Calculated properties

Task: estimate the a mean-field microkinetic model on optB88-vdW//rev-vdW-DF2 (worse than guessing on published processes) result for thermal ALD of WSi2 on Si-terminated tetragonal WSi2(112) from WO2Cl2, then SiCl4, then H2 (doses: 10 Pa for 2 s then 100 Pa for 10 s then 100 Pa for 10 s, with 5 s purges) (remark: this model missed its lab check; some by-products' volatility is assumed; saturation is unsure, as dense layers rebuild the surface; no growth of WSi2, with solid SiO2 favoured; that may be false, as this functional puts deposition too far uphill).
Answer: net Si growth per cycle (200 °C) 0.00 atoms/nm² and net W growth per cycle (200 °C) 0.00 atoms/nm²

Task: estimate the a mean-field microkinetic model on r2SCAN+rVV10//rev-vdW-DF2 (worse than guessing on published processes) result for thermal ALD of TiSi2 on Si-terminated C54-TiSi2(111) from Ti(N(CH3)2)4, then Si2Cl6, then H2 (doses: 10 Pa for 2 s then 100 Pa for 10 s then 100 Pa for 10 s, with 5 s purges) (remark: this model missed its lab check; growth from the precursor alone may be false; the model has no sink for the precursor's carbon, so any that stays limits growth; saturation is unsure, as dense layers rebuild the surface; no growth of TiSi2, with solid TiN favoured; that may be false, as this functional puts deposition too far uphill; the precursor alone deposits more if its residues can form a compound; not yet steady).
Answer: net Si growth per cycle (400 °C) 0.030 atoms/nm² and net Ti growth per cycle (400 °C) 0.027 atoms/nm²

Q: What does a mean-field microkinetic model on optB88-vdW//rev-vdW-DF2 (worse than guessing on published processes) give for the TaSi2 film grown by thermal ALD from successive Ta(CH3O)5, SiH4 and H2 exposures, in that order, on Si-terminated TaSi2(10-12) (doses: 10 Pa for 2 s then 100 Pa for 10 s then 100 Pa for 10 s, with 5 s purges) (remark: this model missed its lab check; growth from the precursor alone may be false; the model has no sink for the precursor's carbon, so any that stays limits growth; saturation is unsure, as dense layers rebuild the surface; no growth of TaSi2, with solid SiC favoured; that may be false, as this functional puts deposition too far uphill; not yet steady)?
A: The net Si growth per cycle (300 °C) is 0.017 atoms/nm² and the net Ta growth per cycle (300 °C) is 0.0086 atoms/nm².